Computed values

With r2SCAN ΔSCF on r2SCAN+rVV10 geometries, we obtain for a surface W atom (bonded to 10 W, and to 2 C and W of the adsorbate; level with the adsorbate-free surface's top heavy atom) beside the adsorbed product of the step W(CO)5* → W(CO)4* + CO* (earlier: W(CO)6 dissociates at its bond to CO) on W(110) (clean surface) (at a coverage of 0.88/nm²) (remark: its lab check passed, but had no case like this; the product may have lower forms) an E_B(W 4f7/2) (E_F = 0, calibrated to one experimental line) of 31.23 eV, a ΔBE(W 4f7/2) vs. the substrate peak of -0.16 eV, a W 4f7/2 initial-state shift vs. the substrate line of -0.12 eV and a W 4f7/2 XPS shift due to final-state effects, measured from the substrate's own peak of -0.04 eV.